Calculated properties

- PaCl5 (C2/c), (001) surface, ending in Cl over Cl and PaCl: r2SCAN+rVV10 perpendicular relaxation of the outermost chlorine atoms away from the slab's central plane 0.49 Å
- Cu2Zn0.5Mg0.5SiS4 (Pmn2_1), disordered solid solution: HSE06 separation between the VBM and the conduction-band edge close to wave vector (0, 0, 0.4) 3.12 eV, separation between the VBM and the conduction-band edge close to wave vector (0, 0, 0.22) 3.23 eV